First-principles data

formula; space group; system; functional; N(E) within ~0.4 eV of E_F [states/eV per atom]
tetragonal Al2AuPtCa; P4/nmm, #129; N_i^{0} defect, 30-atom supercell; DFT-PBEsol; 0.445
rhombohedral Ta3TiMg3N8; R-3m, #166; -; DFT-PBEsol; 0.164